The recoil ejection of HfF5 from the surface of initially clean amorphous HfO2 in which O is replaced by 2 F, 5.0 per square nanometre (kick along the outward normal to the group HfF5 as a whole with ligands that it shared with its neighbours, which has 1 Hf-F and 4 F-Hf bonds to the surface and whose Hf lies 1.87 Å below the highest atom, 1.19 nm² cell at 0 K) was studied in r²SCAN molecular dynamics (remark: not checked against measurements; it probably comes clear as an ion, and the cost of making it neutral is counted; a learned potential made the glass), where its outward kinetic energy left to the HfF5 once it has escaped (estimated after a recoil of 13.05 eV) equals 0.03 eV.